Simulation summary

| compound | symmetry | method | result |
|---|---|---|---|
| triclinic CsV2Br8 | P-1 | r²SCAN+U+rVV10 | vanadium 3d density of states at the Fermi energy per eV per vanadium atom 1.23; bromine 4p density of states at the Fermi energy per eV per bromine atom 0.24 |
| trigonal ScZr3Al8 | P3m1 | DFT (r2SCAN) | scandium 3d density of states at the Fermi energy per eV per scandium atom 0.82; zirconium 4d density of states at the Fermi energy per eV per zirconium atom 1.12; aluminum 3p density of states at the Fermi energy per eV per aluminum atom 0.088 |
| hexagonal Ba2AgAuBi2 | P-6m2 | r²SCAN+rVV10 | barium 5d density of states at the Fermi energy per eV per barium atom 0.014; silver 4d density of states at the Fermi energy per eV per silver atom 0.006; gold 5d density of states at the Fermi energy per eV per gold atom 0.015; bismuth 6s density of states at the Fermi energy per eV per bismuth atom 0.003; bismuth 6p density of states at the Fermi energy per eV per bismuth atom 0.052 |
| monoclinic NiCu5 | C2/m | DFT (r2SCAN) | nickel 3d density of states at the Fermi energy per eV per nickel atom 0.81; copper 3d density of states at the Fermi energy per eV per copper atom 0.12 |
| monoclinic Ba4PtCu | P2/m | r²SCAN+rVV10 | barium 5d density of states at the Fermi energy per eV per barium atom 0.81; platinum 5d density of states at the Fermi energy per eV per platinum atom 0.046; copper 3d density of states at the Fermi energy per eV per copper atom 0.022 |
| hexagonal Ti6RhTe2 | P-62m | DFT (r2SCAN) | titanium 3d density of states at the Fermi energy per eV per titanium atom 1.07; rhodium 4d density of states at the Fermi energy per eV per rhodium atom 0.25; tellurium 5s density of states at the Fermi energy per eV per tellurium atom 0.007; tellurium 5p density of states at the Fermi energy per eV per tellurium atom 0.030 |
| trigonal BaSrIn2Ge2 | P-3m1 | DFT (r2SCAN) | barium 5d density of states at the Fermi energy per eV per barium atom 0.60; strontium 4d density of states at the Fermi energy per eV per strontium atom 0.37; indium 5s density of states at the Fermi energy per eV per indium atom 0.047; indium 5p density of states at the Fermi energy per eV per indium atom 0.29; germanium 4s density of states at the Fermi energy per eV per germanium atom 0.013; germanium 4p density of states at the Fermi energy per eV per germanium atom 0.25 |
| cubic ScNiCuAl | F-43m | DFT (r2SCAN) | scandium 3d density of states at the Fermi energy per eV per scandium atom 0.73; nickel 3d density of states at the Fermi energy per eV per nickel atom 0.58; copper 3d density of states at the Fermi energy per eV per copper atom 0.15; aluminum 3p density of states at the Fermi energy per eV per aluminum atom 0.45 |
| WNi12Al3 | P4/mmm | DFT (r2SCAN) | tungsten 5d density of states at the Fermi energy per eV per tungsten atom 0.43; nickel 3d density of states at the Fermi energy per eV per nickel atom 0.38; aluminum 3p density of states at the Fermi energy per eV per aluminum atom 0.099 |
| LaYPd2Ga2 | P-3m1 | DFT (r2SCAN) | lanthanum 5d density of states at the Fermi energy per eV per lanthanum atom 0.89; lanthanum 4f density of states at the Fermi energy per eV per lanthanum atom 0.14; yttrium 4d density of states at the Fermi energy per eV per yttrium atom 0.81; palladium 4d density of states at the Fermi energy per eV per palladium atom 0.25; gallium 4s density of states at the Fermi energy per eV per gallium atom 0.025; gallium 4p density of states at the Fermi energy per eV per gallium atom 1.12 |
| rhombohedral IrBi4 | R-3m | r²SCAN+rVV10 | iridium 5d density of states at the Fermi energy per eV per iridium atom 0.20; bismuth 6s density of states at the Fermi energy per eV per bismuth atom 0.014; bismuth 6p density of states at the Fermi energy per eV per bismuth atom 0.22 |
| monoclinic La2RhSi2 | C2/m | DFT (r2SCAN) | lanthanum 5d density of states at the Fermi energy per eV per lanthanum atom 0.84; lanthanum 4f density of states at the Fermi energy per eV per lanthanum atom 0.096; rhodium 4d density of states at the Fermi energy per eV per rhodium atom 0.61; silicon 3p density of states at the Fermi energy per eV per silicon atom 0.55 |